[r²SCAN+rVV10 shifted to the HSE06 gap] Na1 P1 Se4 Tl2 [I4̄2m]: theoretical absorption edge offset above Eg = 0.42 eV, optical absorption edge at 10 μm⁻¹ (direct transitions only) = 2.60 eV, direct absorption coefficient at 589 nm = 3.1 per μm, η_max of an ideal 0.5 μm thick solar cell (direct transitions only) = 18.3 %
[r²SCAN shifted to the HSE06 gap] Cl2 F6 K3 Ru1 [P3̄m1]: theoretical absorption edge offset above Eg = 0.01 eV, optical absorption edge at 10 μm⁻¹ (direct transitions only) = 2.19 eV, direct absorption coefficient at 589 nm = 4.3 per μm, η_max of an ideal 0.5 μm thick solar cell (direct transitions only) = 14.1 %
[r²SCAN+rVV10 shifted to the HSE06 gap] Al1 P2 Rb3 [Ibam]: theoretical absorption edge offset above Eg = 0.51 eV, optical absorption edge at 10 μm⁻¹ (direct transitions only) = 2.46 eV, direct absorption coefficient at 589 nm = 6.3 per μm, η_max of an ideal 0.5 μm thick solar cell (direct transitions only) = 17.8 %
[r²SCAN+rVV10 shifted to the HSE06 gap] Bi1 K2 Te4 Y1 [P2/m]: theoretical absorption edge offset above Eg = 0.08 eV, optical absorption edge at 10 μm⁻¹ (direct transitions only) = 2.62 eV, direct absorption coefficient at 589 nm = 0.00 per μm, η_max of an ideal 0.5 μm thick solar cell (direct transitions only) = 15.9 %
[r²SCAN shifted to the HSE06 gap with spin–orbit coupling] F2 Po1 Ra2 [I4/mmm]: theoretical absorption edge offset above Eg = 0.14 eV, optical absorption edge at 10 μm⁻¹ (direct transitions only) = 3.03 eV, direct absorption coefficient at 589 nm = 1.3 per μm, η_max of an ideal 0.5 μm thick solar cell (direct transitions only) = 20.4 %
[r²SCAN+rVV10 shifted to the HSE06 gap] Au1 Ba1 N1 Sr1 [Cmcm]: theoretical absorption edge offset above Eg = 0.16 eV, optical absorption edge at 10 μm⁻¹ (direct transitions only) = 1.19 eV, direct absorption coefficient at 589 nm = 51 per μm, η_max of an ideal 0.5 μm thick solar cell (direct transitions only) = 0.1 %
[r²SCAN+rVV10 shifted to the HSE06 gap] CaBi2Se4 [R-3m]: theoretical absorption edge offset above Eg = 0.48 eV, optical absorption edge at 10 μm⁻¹ (direct transitions only) = 2.34 eV, direct absorption coefficient at 589 nm = 3.3 per μm, η_max of an ideal 0.5 μm thick solar cell (direct transitions only) = 22.3 %
[r²SCAN shifted to the HSE06 gap] Br1 In1 O4 Sb2 [P4/mmm]: theoretical absorption edge offset above Eg = 0.80 eV, optical absorption edge at 10 μm⁻¹ (direct transitions only) = 3.62 eV, direct absorption coefficient at 589 nm = 0.00 per μm, η_max of an ideal 0.5 μm thick solar cell (direct transitions only) = 5.8 %
[r²SCAN shifted to the HSE06 gap] AgCu2PS4 [I-42m]: theoretical absorption edge offset above Eg = 0.06 eV, optical absorption edge at 10 μm⁻¹ (direct transitions only) = 3.06 eV, direct absorption coefficient at 589 nm = 0.00 per μm, η_max of an ideal 0.5 μm thick solar cell (direct transitions only) = 10.4 %
[r²SCAN+rVV10 shifted to the HSE06 gap] Br1 Cl1 Ge1 La2 [P3m1]: theoretical absorption edge offset above Eg = 0.17 eV, optical absorption edge at 10 μm⁻¹ (direct transitions only) = 1.03 eV, direct absorption coefficient at 589 nm = 24 per μm, η_max of an ideal 0.5 μm thick solar cell (direct transitions only) = 20.9 %
[r²SCAN+U shifted to the HSE06 gap] F1 O3 V2 [Amm2]: theoretical absorption edge offset above Eg = 0.10 eV, optical absorption edge at 10 μm⁻¹ (direct transitions only) = 2.24 eV, direct absorption coefficient at 589 nm = 0.43 per μm, η_max of an ideal 0.5 μm thick solar cell (direct transitions only) = 19.3 %
[r²SCAN+U+rVV10 shifted to the HSE06 gap] Br2 Cl6 K3 W1 [C2/m]: theoretical absorption edge offset above Eg = 0.15 eV, optical absorption edge at 10 μm⁻¹ (direct transitions only) = 2.92 eV, direct absorption coefficient at 589 nm = 2.5 per μm, η_max of an ideal 0.5 μm thick solar cell (direct transitions only) = 26.4 %